PBE predicts that a sheet of ScBiSb2Se2Te4 (-1.5% uniaxial strain along a shortest lattice vector) has an a-axis length of 4.126 Å, a b of 7.427 Å, a mean nearest-neighbor separation of 2.848 Å, a thickness d from the bottommost to the topmost atom of 7.192 Å, a shortest center-to-vertex distance in the Se coordination polyhedron of 2.710 Å and a largest Se–ligand distance in the first coordination shell of 3.363 Å.
PBEsol predicts that TiWO5 (Pmn21) has an a-axis length of 3.792 Å, a b of 3.852 Å, a c lattice constant of 12.56 Å, a mass per unit volume of 5.644 g/cm^3 and a mean nearest-neighbor separation of 1.814 Å.
PBEsol gives Cu3PAs (P-6m2, hexagonal) (at 2 GPa) an a-axis length of 3.765 Å, a c lattice constant of 6.704 Å, a mass per unit volume of 5.984 g/cm^3, a mean nearest-neighbor separation of 2.234 Å, a shortest center-to-vertex distance in the As coordination polyhedron of 2.472 Å and a largest As–ligand distance in the first coordination shell of 2.472 Å.
PBE+D3(BJ) gives AlB3N4 (Imm2) (at 2 GPa) an a-axis length of 2.634 Å, a b of 12.07 Å, a c lattice constant of 4.703 Å, a mass per unit volume of 2.565 g/cm^3, a mean nearest-neighbor separation of 1.497 Å and a shortest center-to-vertex distance in the B coordination polyhedron of 1.364 Å.
rev-vdW-DF2 predicts that PbTiCSn (P3m1, trigonal) (at 4 GPa) has an a-axis length of 3.370 Å, a c lattice constant of 24.77 Å, a mass per unit volume of 7.887 g/cm^3, a mean nearest-neighbor separation of 2.327 Å, a shortest center-to-vertex distance in the Pb coordination polyhedron of 2.801 Å and a largest Pb–ligand distance in the first coordination shell of 3.512 Å.
PBEsol gives FeCoNi2B2 (Fmm2, orthorhombic) (+2.4% uniaxial strain along [010]) an a-axis length of 4.121 Å, a b of 7.207 Å, a c lattice constant of 6.938 Å, a mass per unit volume of 8.180 g/cm^3, a mean nearest-neighbor separation of 2.106 Å and a shortest center-to-vertex distance in the Co coordination polyhedron of 2.149 Å.
PBE gives TaW4CN4 (P-6m2) (+3% biaxial strain in the (0001) plane) an a-axis length of 2.992 Å, a c lattice constant of 14.13 Å, a mass per unit volume of 14.92 g/cm^3, a mean nearest-neighbor separation of 2.222 Å, a shortest center-to-vertex distance in the Ta coordination polyhedron of 2.249 Å and a largest Ta–ligand distance in the first coordination shell of 2.249 Å.
PBEsol predicts that Sr6Ru2ZnO12 (C2/m, monoclinic) (-2.4% biaxial strain in the (001) plane) has an a-axis length of 16.04 Å, a b of 5.343 Å, a c lattice constant of 6.974 Å, a mass per unit volume of 5.930 g/cm^3, a mean nearest-neighbor separation of 2.100 Å and a shortest center-to-vertex distance in the Sr coordination polyhedron of 2.377 Å.
PBE+D3(BJ) predicts that NbW2MoSe8 (P-6m2, hexagonal) (-4.5% biaxial strain in the (0001) plane) has an a-axis length of 3.165 Å, a c lattice constant of 25.91 Å, a mass per unit volume of 8.778 g/cm^3, a mean nearest-neighbor separation of 2.525 Å, a shortest center-to-vertex distance in the Se coordination polyhedron of 2.508 Å and a largest Se–ligand distance in the first coordination shell of 2.558 Å.
PBE+D3(BJ) gives WMoS3Se (P3m1, trigonal) (+1.6% biaxial strain in the (0001) plane) an a-axis length of 3.234 Å, a c lattice constant of 24.38 Å, a mass per unit volume of 6.845 g/cm^3, a mean nearest-neighbor separation of 2.437 Å, a shortest center-to-vertex distance in the W coordination polyhedron of 2.416 Å and a largest W–ligand distance in the first coordination shell of 2.535 Å.
PBE gives Au2Na (Fd-3m) an a-axis length of 7.936 Å, a mass per unit volume of 11.08 g/cm^3, a mean nearest-neighbor separation of 2.967 Å, a shortest center-to-vertex distance in the Na coordination polyhedron of 3.290 Å and a largest Na–ligand distance in the first coordination shell of 3.436 Å. In experiments on it, a = 7.79 Å (C15 (Cu2Mg type)).
PBEsol gives CdMnSeTe (R3m, rhombohedral) (+1% uniaxial strain along [0001]) (remark: not the ground state) an a-axis length of 4.349 Å, a c lattice constant of 21.34 Å, a mass per unit volume of 5.330 g/cm^3, a mean nearest-neighbor separation of 2.625 Å, a shortest center-to-vertex distance in the Se coordination polyhedron of 2.580 Å and a largest Se–ligand distance in the first coordination shell of 2.637 Å.
PBE gives Ba3ZrSn2O9 (P4/mmm, tetragonal) (-1.2% biaxial strain in the (001) plane) an a-axis length of 4.153 Å, a c lattice constant of 12.63 Å, a mass per unit volume of 6.743 g/cm^3, a mean nearest-neighbor separation of 2.252 Å, a shortest center-to-vertex distance in the Ba coordination polyhedron of 2.937 Å and a largest Ba–ligand distance in the first coordination shell of 2.978 Å.
PBE gives Pt3PdGeSi3 (Pm, monoclinic) (+3% biaxial strain in the (010) plane) an a-axis length of 5.870 Å, a b of 3.481 Å, a c lattice constant of 6.267 Å, a mass per unit volume of 11.01 g/cm^3, a mean nearest-neighbor separation of 2.468 Å and a shortest center-to-vertex distance in the Ge coordination polyhedron of 2.548 Å.
r2SCAN+rVV10 predicts that GeSb2S4 (R-3m, rhombohedral) has an a-axis length of 3.451 Å, a c lattice constant of 46.04 Å, a mass per unit volume of 4.662 g/cm^3, a mean nearest-neighbor separation of 2.522 Å, a shortest center-to-vertex distance in the Ge coordination polyhedron of 2.420 Å and a largest Ge–ligand distance in the first coordination shell of 2.420 Å.
r2SCAN gives Hf3Nb3C4 (P3m1, trigonal) (at 12 GPa) an a-axis length of 3.148 Å, a c lattice constant of 15.55 Å, a mass per unit volume of 10.73 g/cm^3, a mean nearest-neighbor separation of 2.178 Å, a shortest center-to-vertex distance in the Nb coordination polyhedron of 2.141 Å and a largest Nb–ligand distance in the first coordination shell of 2.148 Å.